Co on Ga's site in InGaZnO4 in P2/m (with its cations ordered, net spin 3 μB at charge +1 and 4 μB at charge 0) was studied in DD-r2SCAN (remark: the spin is unsure; from an extrapolated curve; such values missed their lab check), where its lattice relaxation energy in charge state +1, starting from the relaxed structure of charge state 0 equals 0.77 eV and its HR factor, q = +1, starting at the q = 0 geometry equals 17.